Calculated properties

Crystal & Theory & Relative energy vs. the wurtzite polymorph [meV atom⁻¹] \\
\hline
B1 zinc oxide & PET-OMAD-S (machine-learned potential) & 111.2 \\
c-boron nitride & DFT-LDA & -17.83 \\